We ran r²SCAN molecular dynamics on the recoil ejection of MgF from the surface of initially clean MgO(100) in which O is replaced by 2 F, 5.7 per square nanometre (MgF (bridging ligands included) kicked normal to and out of the surface, 1 Mg-O, 3 Mg-F and 2 F-Mg bonds to the surface, Mg lying 0.16 Å below the top atom, 1.41 nm² lateral cell, 0 K) (remark: not checked against measurements) and found that its outward kinetic energy left to the MgF once it has escaped (estimated after a recoil of 16.85 eV) is 0.38 eV and its outward kinetic energy left to the MgF once it has escaped (estimated after a recoil of 18.02 eV) is 2.36 eV.